Computed values

tetragonal Cu9In11Se20 (I-4) was studied in r2SCAN+rVV10, where its average Bader charge of Cu equals 0.42 e, its average Bader charge of In equals 1.05 e and its average Bader charge of Se equals -0.77 e.
Within r2SCAN+rVV10, triclinic C26H28Cl2CuN4O8 (P-1) is found to have an average Bader charge of N of -1.33 e, an average Bader charge of H of 0.14 e, an average Bader charge of Cu of 1.09 e, an average Bader charge of C of 0.45 e, an average Bader charge of O of -1.25 e and an average Bader charge of Cl of -0.66 e.
Within DFT-r2SCAN, orthorhombic LaNi2Si (Cmcm) is found to have an average Bader charge of La of 1.46 e, an average Bader charge of Ni of -0.67 e and an average Bader charge of Si of -0.13 e.
Within DFT-r2SCAN, Ba2Cu6GaAl (R-3m) is found to have an average Bader charge of Ba of 1.23 e, an average Bader charge of Cu of -0.59 e, an average Bader charge of Ga of -0.28 e and an average Bader charge of Al of 1.38 e.
Within DFT-r2SCAN, trigonal BaGa2SrZn2 (P-3m1) is found to have an average Bader charge of Ba of 1.20 e, an average Bader charge of Sr of 1.37 e, an average Bader charge of Zn of -0.46 e and an average Bader charge of Ga of -0.83 e.
triclinic CdF16H4Sb2 (P-1) was studied in r2SCAN+rVV10, where its average Bader charge of Cd equals 1.58 e, its average Bader charge of Sb equals 3.40 e, its average Bader charge of H equals 0.76 e and its average Bader charge of F equals -0.72 e.
cubic Cs2F6MoNa (Fm-3m) was studied in r2SCAN+U, where its average Bader charge of Cs equals 0.92 e, its average Bader charge of Na equals 0.91 e, its average Bader charge of Mo equals 2.14 e and its average Bader charge of F equals -0.81 e.
Sc2Co3Ru (R-3m) was studied in DFT-r2SCAN, where its average Bader charge of Sc equals 1.50 e, its average Bader charge of Co equals -0.58 e and its average Bader charge of Ru equals -1.26 e.
orthorhombic Al3PdY (Pnma) was studied in DFT-r2SCAN, where its average Bader charge of Y equals 1.52 e, its average Bader charge of Pd equals -3.71 e and its average Bader charge of Al equals 0.73 e.
tetragonal BaIn2Y (P4/mmm) was studied in DFT-r2SCAN, where its average Bader charge of Ba equals 1.11 e, its average Bader charge of Y equals 1.47 e and its average Bader charge of In equals -1.29 e.
Within DFT-r2SCAN, tetragonal Fe2Nb3 (P4/mmm) is found to have an average Bader charge of Nb of 0.50 e and an average Bader charge of Fe of -0.74 e.
orthorhombic CuNi2S2Se (Cmc21) was studied in DFT-r2SCAN, where its average Bader charge of Cu equals 0.55 e, its average Bader charge of Ni equals 0.66 e, its average Bader charge of Se equals -0.48 e and its average Bader charge of S equals -0.70 e.